Computed values

Task: estimate the DFT-LDA result for ZrMgN2(101) surface (space group No. 141) (12.0 Å thick).
Answer: EA 3.37 eV

Task: estimate the HSE06 hybrid DFT result for Au2Ca2Ba(010) surface (space group No. 36) (14.6 Å thick) (remark: doubtful).
Answer: D(E) averaged from about 0.2 eV below to about 0.2 eV above E_F 0.618 states/eV per atom

Q: What does r²SCAN+rVV10 give for the neutral Vac(Sr) defect in Ru3Sr2O8 (space group No. 12) (26-atom supercell, referenced to the pure elements) (remark: doubtful: it includes the strain energy of another functional's geometry)?
A: The formation energy is 7.26 eV.

Q: What does DFT (PBEsol) give for the Mg(V) defect in CV2 (space group No. 164) (on 1 of 18 sublattice sites)?
A: The D(E) averaged from about 0.4 eV below to about 0.4 eV above E_F is 0.670 states/eV per atom.

Q: What does HSE06 hybrid DFT give for a neutral Ni-on-Al antisite in NiAgAl2 (space group P4/mmm) (32-atom cell)?
A: The D(E) averaged from about 0.4 eV below to about 0.4 eV above E_F is 0.249 states/eV per atom.

Q: What does EAM (force field) give for the (110) surface of Ta4CoAl (space group P4/mcc) (8.8 Å film)?
A: The specific surface energy is 1.49 J/m^2.

Task: estimate the HSE06 hybrid DFT result for CoAgF4 (space group No. 65) (remark: not the ground state).
Answer: total magnetic moment per atom 0.67 Bohr magnetons per atom

Task: estimate the DFT-LDA result for the neutral Vac(As) defect (site 2 of 2) in Ca8As5S (space group No. 82) (28 atoms/cell).
Answer: D(E) averaged from about 0.4 eV below to about 0.4 eV above E_F 0.103 states/eV per atom

Q: What does DFT (PBEsol) give for the neutral Pu(Pt) defect in Pt2Pu (space group No. 227) (24 atoms/cell)?
A: The mean outward NN displacement Δr around the defect is 0.013 Å and the maximum host-atom displacement is 0.129 Å.

Q: What does r²SCAN+D3(BJ) give for SiSe2 (space group No. 115)?
A: The theoretical direct gap E_g,dir is 1.369 eV.

Q: What does r²SCAN+SOC give for the neutral Ga(Rh) defect (4-fold site) in Ga4NiRh3Ca2 (space group No. 115) (30-atom supercell, referenced to the pure elements) (remark: doubtful: it includes the strain energy of another functional's geometry)?
A: The formation energy is 1.31 eV.

Q: What does PET-OMat-S (machine-learned potential) give for Ge substituting for Si in PuRu2Si2 (space group I4/mmm) (1 in 10)?
A: The substitution energy is 0.67 eV.